Crystal, Space group, System, Theory, Remark, Result
Si2N2O (disilicon dinitride oxide), No. 36, "Be_i diffusion, path: the lowest for long-range travel along one line, charge +2", DFT-r2SCAN, a rival form or path lies close; not checked against measurements, "migration energy E_m at ΔV/V_0 = -1.5% (hydrostatic) 0.707 eV; hopping barrier for (001) biaxial strain of -2% 0.460 eV; migration barrier E_m, uniaxially stressed along [100] to -1% strain 0.962 eV; migration barrier E_m, uniaxially stressed along [100] to +1% strain 0.945 eV"
wurtzite beryllium oxide, No. 186, "vacancy-mediated Cl diffusion on the O sublattice, path: the lowest for long-range travel within one plane, charge +1", DFT-r2SCAN, a rival form or path lies close; not checked against measurements, migration energy E_m at ΔV/V_0 = -1.5% (hydrostatic) 5.081 eV; migration energy E_m at ΔV/V_0 = +1.5% (hydrostatic) 4.882 eV; hopping barrier for (001) biaxial strain of -2% 5.231 eV; hopping barrier for (001) biaxial strain of +2% 4.723 eV; minimum hopping barrier among orientations at ε = -1% under uniaxial stress σ ∥ [100] 4.966 eV; minimum hopping barrier among orientations at ε = +1% under uniaxial stress σ ∥ [100] 4.884 eV
rhombohedral lanthanum aluminate, No. 167, "C_i diffusion, path: the lowest for long-range travel, charge -2", DFT-r2SCAN, "rough, as the host's stress is far from linear; a rival form or path lies close; not checked against measurements", migration energy E_m at ΔV/V_0 = -1.5% (hydrostatic) 2.197 eV; migration energy E_m at ΔV/V_0 = +1.5% (hydrostatic) 2.028 eV; minimum hopping barrier among orientations at ε = +1% under uniaxial stress σ ∥ [100] 2.062 eV
Au (gold), -, "vacancy-mediated Ga diffusion on the Au sublattice, path: the lowest for long-range travel", DFT-PBEsol, a rival form or path lies close; this method missed its lab check, "migration energy E_m at ΔV/V_0 = -1.5% (hydrostatic) 0.501 eV; migration energy E_m at ΔV/V_0 = +1.5% (hydrostatic) 0.432 eV; E_m at -2% biaxial (111) in-plane strain, most favourable orientation 0.433 eV; E_m at +2% biaxial (111) in-plane strain, most favourable orientation 0.411 eV; minimum hopping barrier among orientations at ε = -1% under uniaxial stress σ ∥ [100] 0.453 eV; minimum hopping barrier among orientations at ε = +1% under uniaxial stress σ ∥ [100] 0.428 eV"
θ-tantalum nitride, -, "vacancy-mediated Pd diffusion on the Ta sublattice, path: the lowest for long-range travel within one plane", DFT-PBEsol, a rival form or path lies close; not checked against measurements, migration energy E_m at ΔV/V_0 = -1.5% (hydrostatic) 2.883 eV; migration energy E_m at ΔV/V_0 = +1.5% (hydrostatic) 2.682 eV; hopping barrier for (001) biaxial strain of -2% 3.053 eV; hopping barrier for (001) biaxial strain of +2% 2.438 eV; minimum hopping barrier among orientations at ε = -1% under uniaxial stress σ ∥ [100] 2.751 eV; minimum hopping barrier among orientations at ε = +1% under uniaxial stress σ ∥ [100] 2.695 eV